DFT results

## α-cristobalite SiO2 (101) with silanol number αOH = 4.9 nm⁻² (single silanols), O atom (in Cl3H2HfO3Si; bonded to H and Hf; accepting an H bond from O; one of 2 alike) of the adsorbed product of the step Hf-O-H* + SiCl4 → Hf-O-SiCl3* + HCl (earlier: HfCl4 binds at O-H and loses Cl as HCl, then H2O replaces the grafted group's Cl with OH, releasing HCl (three times)), 0.61 nm⁻² coverage
r2SCAN on r2SCAN+rVV10 geometries results
remark: the product may have lower forms
ground-state Bader charge of O: -1.30 e
final-state Bader charge of O, including the core-hole charge: -0.77 e
change in adsorbate Bader electron population from the ground state to the core-hole state (overestimates electron transfer): 0.16